Simulation summary

(11-20)-oriented CoFe surface (No. 187), 6.2 Å film by DFT-PBE => E_vac − EF 4.2 eV